{"compound": "gaseous 1-C4F8", "system": "name: octafluoro-1-butene", "method": "ωB97X-D3(BJ)", "shortest distance between bonded carbon and fluorine atoms [Å]": 1.308, "longest C-F bond [Å]": 1.350, "minimum bond length d_min(C–C) [Å]": 1.326, "length of the longest carbon–carbon bond [Å]": 1.553}
{"compound": "gaseous c-C5F10⁺", "system": "doublet, cation of: decafluorocyclopentane", "method": "ωB97X-D3(BJ)", "shortest distance between bonded carbon and fluorine atoms [Å]": 1.282, "longest C-F bond [Å]": 1.346, "minimum bond length d_min(C–C) [Å]": 1.556, "length of the longest carbon–carbon bond [Å]": 2.121}
{"compound": "gaseous tfac", "system": "name: the neutral radical of the trifluoroacetylacetonato ligand", "method": "ωB97X-D3(BJ)", "shortest distance between bonded carbon and fluorine atoms [Å]": 1.328, "longest C-F bond [Å]": 1.348}
{"compound": "gaseous c-C4F6⁺", "system": "doublet, cation of: hexafluorocyclobutene", "method": "ωB97X-D3(BJ)", "shortest distance between bonded carbon and fluorine atoms [Å]": 1.254, "longest C-F bond [Å]": 1.320, "minimum bond length d_min(C–C) [Å]": 1.422, "length of the longest carbon–carbon bond [Å]": 1.598}
{"compound": "gaseous CF3CF2CHF2⁺", "system": "doublet, cation of: 1,1,1,2,2,3,3-heptafluoropropane", "method": "ωB97X-D3(BJ)", "shortest distance between bonded carbon and fluorine atoms [Å]": 1.277, "longest C-F bond [Å]": 1.325, "R_C–H [Å]": 1.096, "minimum bond length d_min(C–C) [Å]": 1.576, "length of the longest carbon–carbon bond [Å]": 2.076}
{"compound": "gaseous CF3CF2CHF2", "system": "name: 1,1,1,2,2,3,3-heptafluoropropane", "method": "ωB97X-D3(BJ)", "shortest distance between bonded carbon and fluorine atoms [Å]": 1.330, "longest C-F bond [Å]": 1.351, "R_C–H [Å]": 1.093, "minimum bond length d_min(C–C) [Å]": 1.542, "length of the longest carbon–carbon bond [Å]": 1.551}